Simulation summary

At the rSCAN level, IrFeTi$_{2}$ (P4/mmm) shows an electronic DOS in a window of about ±0.2 eV centered on the Fermi energy of 0.459 states/eV per atom, a mean carrier speed at the Fermi energy of 4.120 10⁵ m/s, a spin polarization P close to the Fermi level of 30.48 % and a maximum local spin moment of 1.960 μB.
At the r2SCAN+D3(BJ)-ATM level, C$_{5}$H$_{10}$N$_{10}$O$_{2}$ (P$\bar{1}$) (at 1 GPa) (remark: doubtful) shows an average electron effective mass of 5.41 mₑ.